Calculated properties

crystal & symmetry & system & theory & result \\
\hline
Ba₂ScPaO₆ & Fm-3m & - & r²SCAN & E_form -3.66 eV per atom \\
Sc₄ZrNb₃Al₆ & P6mm & (20-23) surface & r²SCAN & surface energy γ 1.93 J/m^2 \\
Sr₄TcO₆ & R-3c & - & r²SCAN & E_form -2.73 eV per atom \\
Sc₁₀C₄O₇ & P-1 & - & r²SCAN & shear elastic modulus 116 GPa; elastic modulus 279 GPa \\
LiC₂ & P6/mmm & - & r²SCAN & net magnetic moment μ 0.00 μB/atom \\
Pt2SbTe3 & R-3 & - & r²SCAN & bulk modulus B 103 GPa \\
Mg₁₀Cu₉Si₂ & Fmm2 & - & r²SCAN & theoretical energy gap 0.00 eV \\
NaLiMg3Zn3Be4Sc2Se14 & Pm & - & HSEsol & theoretical minimum direct band gap 2.12 eV; ρ_calc 4.43 g/cm^3; energy above the lowest-energy combination of other phases 59 meV/atom \\
Cs9AsTe3 & Pm-3m & - & r2SCAN+rVV10 & cell volume per atom 52.2 Å³ per atom \\
Ba₁₂LaLu₂₂AgO₄₈ & Pm & - & r²SCAN & E_form -3.41 eV per atom \\
Pt₁₁Ge₆ & Amm2 & - & r²SCAN & bulk modulus B 182 GPa \\
CuZn₂₃Mo₇TcN₃₂ & Cm & - & r2SCANh & E_form -0.31 eV per atom \\